Computed values

At the HSE06 level, a substitutional Be impurity (BeGe) in Ge (q = -2) (remark: from a small supercell, whose images affect the defect strongly) shows a beryllium–germanium distance for the 4 closest germanium neighbors of 2.25 Å and a force constant k of the Be–Ge stretch (4 nearest Ge atoms) of 5.4 eV/Å².